DFT results

formula & case & method & remark & result \\
\hline
Si(111) capped by a monolayer of F, one on each topmost Si & etch step (*Si)3Si• + XeF2(g) → (*Si)3SiF + XeF(g) (the dangling bond taking F from XeF2), 1.15 nm² cell & HSE06-D3(BJ)//r2SCAN+rVV10 & this method missed its lab check on barriers; no saddle was found; semilocal DFT tends to lower or remove radicals' barriers; the barrier from the intact adsorbed state is unknown & overall barrier including desorption (largest rise from any state to a later one) 0.14 eV \\
protolytic elimination of HCl from ScCl3 + H2O2 to form Sc(OOH)Cl2 in the gas phase & - & ωB97X-D3(BJ) & - & newly formed Sc–O bond distance in product 1 1.94 angstrom; first-product Mayer bond order for the newly created Sc–O bond 1.21; partial atomic charge (Hirshfeld) on Sc in product 1 0.67 e; new H–Cl bond length in the second product 1.28 angstrom; H-Cl Mayer BO (bond formed, product 2) 0.99 \\